1. bare W(110) surface, reaction Hf(NMe2)4 → C8H23HfN4* + H* (by C-H scission; Hf(NMe2)4 = tetrakis(dimethylamido)hafnium) at a full inhibitor layer of tris(dimethylamino)(methyl)silane (bound by SiMe(NMe2)3 → SiC5H15N2* + C2H6N*; 1.3 per nm²), less one molecule per cell,, 1.48 nm² cell: r2SCAN+rVV10 r‡(C–H) for the reacting atoms 1.45 Å, r‡(H–W) for the reacting atoms 1.82 Å, r‡(C–W) for the reacting atoms 2.37 Å